Simulation summary

LDA run on NaMoIn2F6 in I4/mmm finished: net magnetization = 0.3 μB per atom
optB86b-vdW+U+SOC run on LuCoGe3 in I4mm, no. 107 finished: calculated energy band gap = 0.0 eV
LDA run on C6H9N3S2 in P2_1, no. 4, -3% biaxial strain in the (001) plane finished: conduction-band effective mass = 2.18 m0
PBEsol run on Ba2PtCuSb2 in P-6m2, no. 187 (remark: without LO-TO splitting) finished: highest optical phonon frequency at Γ = 189 cm-1